Calculated properties

According to HSE06, a missing Zr atom (V_Zr) in monoclinic zirconium dioxide (P2_1/c, no. 14) (charge -1, spin 1/2, about C1 symmetry, nucleus: Zr with 7 O at 2.03 to 2.29 Å, 3.13 Å from the atom with the most spin) (remark: the state is in doubt; the isotropic part is numerically unsure by about 3 MHz; the isotropic part lacks core polarization) has an A(⁹¹Zr) principal value (smallest in magnitude) of 2.03 MHz, an intermediate-magnitude principal value of the ⁹¹Zr hyperfine tensor of 3.73 MHz and an A(⁹¹Zr) principal value (largest in magnitude) of 4.37 MHz.